Calculated properties

formula	space group	system	method	result
CoFe4Mn	P3m1	-	PBEsol	cell parameter a 2.433 angstrom; lattice parameter c 11.58 angstrom; theoretical density 9.428 g/cc; average distance from each atom to its closest neighbor 2.371 angstrom; shortest interatomic distance 2.355 angstrom
Ni6LaGe4	P-6m2	In(Ge) (9-fold site), 1/12 substitution	r2SCAN	cell parameter a 6.819 angstrom; lattice parameter c 3.892 angstrom; mean dopant–neighbour distance over the 9 closest atoms 2.575 angstrom; relative change in volume per atom 1.872 %